| formula | case | method | remark | migration barrier of the interstitial F (along [-101]) [eV] | migration barrier of the interstitial F (along [1-21]) [eV] |
|---|---|---|---|---|---|
| F diffusion along the Rh(111)/N-terminated TiN(111) coincidence interface | domain-matched at 16:13 surface unit cells, 13.9° twist, TiN carrying strains of -0.4% and -0.4% | RPBE | the same calculation in r2SCAN missed its lab check; an idealized interface; metastable, as the host can rebuild around the defect; some host atoms leave their sites in the lowest form | 0.94 | 0.94 |